compound	case	method	remark	peak cross-section of the O K-edge absorption (1st of 3 peaks) [Mb]	peak cross-section of the O K-edge absorption (2nd of 3 peaks) [Mb]	peak cross-section of the O K-edge absorption (3rd of 3 peaks) [Mb]
amorphous InGaZnO4 (cooled at 270 K/ps)	O atom (neighbours In at 2.05 Å (which has 5 O), In at 2.08 Å (5 O), Zn at 2.14 Å (5 O)), defect-free, quenched sample 4, 1 eV broadening, energy scale calibrated to ZnO's measured peak	r2SCAN with a full core hole	not checked against measurements; a learned potential made the glass	0.91	0.61	0.61